formula; space group; case; method; remark; result
Al vacancy on the Al/Zr-terminated (111) surface of CrB-type ZrAl; -; ideal cut, lowest-energy termination; RPBE; "the same calculation in r2SCAN missed its lab check on pure metals' adatoms; uses lower magnetic states in which it wasn't relaxed; the path runs obliquely to this direction"; "diffusion barrier Em along [10-1] 1.58 eV; sum of formation and migration energies for diffusion along [10-1], stoichiometric composition at 300 °C 2.30 eV; migration barrier across [10-1] 1.58 eV; diffusion activation energy Q = E_f + Em across [10-1], stoichiometric crystal at 300 °C 2.30 eV"
the Ru vacancy on Al-terminated CsCl-type RuAl(210); -; ideal cut, lowest-energy termination; RPBE; "the same calculation in r2SCAN missed its lab check on pure metals' adatoms; uses lower magnetic states in which it wasn't relaxed"; "diffusion barrier Em along [001] 1.60 eV; sum of formation and migration energies for diffusion along [001], stoichiometric composition at 300 °C 2.13 eV"
W2C (ditungsten carbide); P-31m; interstitial aluminum (Al_i) diffusion; DFT-r2SCAN; not checked against measurements; "migration barrier within the (001) plane 0.96 eV; 3D migration barrier 2.13 eV; transition-state solution energy of Al, highest saddle, vs. elemental bulk Al 5.71 eV"
Nb (niobium); Im-3m; Va_Nb-mediated Ga_Nb diffusion, path: the lowest for long-range travel; DFT-PBEsol; an unconfirmed saddle; barrier height for migration 0.60 eV